First-principles data

compound & system & functional & remark & min. Ru-Ru bond distance [Å] & longest Ru–Ru bond length [Å] & minimum substrate–adsorbate bond length d(Ru–C) [Å] & maximum Ru–C bond distance to the adsorbate [Å] \\
\hline
bare (0001)-oriented ruthenium surface & surface Ru atom (bonded to 9 Ru, and to 2 C of the adsorbate; 0.3 Å above the adsorbate-free surface's top heavy atom) beside reacted W(CO)6 (split into C5O5W (on Ru) and CO (on Ru)), adsorbed at a surface density of 0.99 × 10¹⁴ per cm² & r²SCAN+rVV10 & other products may be lower & 2.70 & 2.80 & 2.04 & 2.08 \\